Simulation summary

Compound; Space group; Theory; Remark; Mixing energy relative to NbCo and NbIr in the Pnma structure [meV per atom]
Nb4Co3Ir; #6; MACE-MPA-0 (machine-learned potential); doubtful: the cell and its end members may not have kept one structure; 6.576